Task: estimate the LDA result for a neutral Ti vacancy in TiPdNiAl (F-43m) (32-atom cell, from the pure elements) (remark: doubtful: it includes the strain energy of another functional's geometry).
Answer: formation enthalpy 1.92 eV